r²SCAN+rVV10 predicts that the (100) surface of AuCu2Zn (I-4m2) (t_film = 7.5 Å) has a γ_surf of 1.7 J/m². TASK predicts that CsRbAs3 (Fmmm) has an electron band mass of 1.51 m0. GGA-PBEsol gives a neutral Sc interstitial (Sc_i) in Sc3Si5 (P31m) (calculated in a cell of 24 atoms) (remark: doubtful: the average over energy may be far from the value at the Fermi level itself, and can even change the other way) a mean density of states in a window of roughly ±0.4 eV centred on EF of 0.438 states/eV per atom. HSE predicts that a neutral Ti-on-Sb antisite (Ti_Sb) (next to 10 Ti) in Ti10PtSb5 (I422) (calculated in a cell of 32 atoms) has a mean density of states in a window of roughly ±0.4 eV centred on EF of 0.582 states/eV per atom. HSE gives Sc3S4 (I4/mmm) a mean density of states in a window of roughly ±0.4 eV centred on EF of 0.242 states/eV per atom. MACE-MPA-0 (machine-learned potential) gives Sc2Pd8Zn2InGa3 (Immm) (remark: doubtful: it relaxed to a cell whose proportions differ from the given one's by over 8%) a transverse wave speed cT in a polycrystalline solid of 1.827 km/s and an elastic Debye temperature θD of 244.3 K. HSE03 gives a Ga-for-Mg substitution (Ga_Mg) in MgCuP (P6_3/mmc) (12.5% Ga substitution) a mean density of states in a window of roughly ±0.4 eV centred on EF of 0.148 states/eV per atom. HSE predicts that the (11-20) surface of CaGeSeO6 (P312) (t_film = 9.8 Å) has a mean NN distance of 1.810 Å, a film thickness (nucleus to nucleus) of 9.252 Å and a minimum nearest-neighbour distance of 1.620 Å.